Compound & Space group & Method & Shear modulus G [GPa] & Modulus of elasticity in tension [GPa] \\
\hline
LiZr$_{3}$Au$_{2}$N & Fd-3m & r2SCAN meta-GGA & 59 & 155 \\
RuV(BO3)2 & R-3 & r2SCAN meta-GGA & 87 & 229 \\
PtAg$_{2}$ & Cmcm & r2SCAN+rVV10 & 47 & 128 \\
PdInSb & P4$_{2}$/mmc & r2SCAN meta-GGA & 23 & 64 \\
PbFCl-type lanthanum fluorosulfide & - & r2SCAN meta-GGA & 47 & 122 \\
Zn$_{20}$W$_{6}$ON$_{24}$Te & P3 & r2SCAN meta-GGA & 63 & 166 \\
Ba$_{4}$Bi$_{5}$As$_{2}$ & P2/m & r2SCAN+rVV10 & 12 & 34 \\
PbCu$_{4}$Au$_{3}$O$_{12}$ & Im-3 & r2SCAN+U & 83 & 217 \\